With GGA-PBE, we obtain for spinel MnIn2O4 (+1.5% biaxial strain in the (001) plane, other dimensions held) (remark: without LO-TO splitting) a highest zone-center phonon of 505 cm-1.

Calculations on Si3CO8 (space group No. 5) with GGA-PBE yield an electron effective mass of 0.53 m_e.